First-principles data

According to PBEsol, Al2CoCu in P4/mmm (on the lattice of Ti2CoCu) has a net magnetization of 0.1 μB/atom.
At the PBEsol level, SrMn2BiO6 in I4mm, #107 (opposite spins on successive (101) layers) shows a net magnetization of 0.1 μB/atom.